First-principles data

Rh5TlAl4 (P4/mmm) was studied in PET-OMat-S (machine-learned potential), where its lowest optical phonon at the zone centre (negative if imaginary) equals 45.02 cm⁻¹.

C₈H₂₀AsLiO₄ (C2/c) (P = 3 GPa) was studied in SevenNet-l3i5+D3(BJ) (machine-learned potential), where its lowest optical phonon at the zone centre (negative if imaginary) equals 52.79 cm⁻¹.

Al₅Nb (R32) was studied in MACE-MPA-0 (machine-learned potential), where its lowest optical phonon at the zone centre (negative if imaginary) equals 155.6 cm⁻¹.

CNb₁₀Si₆ (P3̄1m) was studied in PET-OMat-S (machine-learned potential), where its lowest optical phonon at the zone centre (negative if imaginary) equals 107.3 cm⁻¹.

Within MACE-MPA-0 (machine-learned potential), I₆K₂Ta (Fm3̄m) is found to have a lowest optical phonon at the zone centre (negative if imaginary) of -28.75 cm⁻¹.

Pt₅Rh (P4/mmm) was studied in PET-OMat-S (machine-learned potential), where its lowest optical phonon at the zone centre (negative if imaginary) equals 49.10 cm⁻¹.

Within PET-OMat-S (machine-learned potential), Cd₂Li₂PSb (R3m) is found to have a lowest optical phonon at the zone centre (negative if imaginary) of 41.33 cm⁻¹.

Within N12, CrH₆Rb₃ (Fm3̄m) is found to have a lowest optical phonon at the zone centre (negative if imaginary) of 62.53 cm⁻¹.